crystal & symmetry & system & theory & result \\
\hline
CuAu-I AlAs$_{2}$Ga & - & C$_\text{Ga}$ defect, alloy with an ordered atomic arrangement & r²SCAN & distance between C and its nearest neighbor As in the +1 charge state 2.10 Å; off-center distance of the C dopant, charge state +1 0.01 Å; distance between C and its nearest neighbor As in the 0 charge state 2.13 Å; off-center distance of the C dopant, charge state 0 0.01 Å; distance between C and its nearest neighbor As in the -1 charge state 2.02 Å; off-center distance of the C dopant, charge state -1 1.19 Å \\
As$_{2}$Se$_{3}$ & C2/m & C$_\text{Se}$ defect, Wyckoff letter i, multiplicity 4, bonded to 3 As, mean bond length 2.64 Å & r2SCAN+rVV10 & distance between C and its nearest neighbor As in the 0 charge state 2.00 Å; off-center distance of the C dopant, charge state 0 1.49 Å; distance between C and its nearest neighbor As in the -2 charge state 1.84 Å; off-center distance of the C dopant, charge state -2 0.66 Å; distance between C and its nearest neighbor As in the -4 charge state 1.99 Å; off-center distance of the C dopant, charge state -4 0.75 Å \\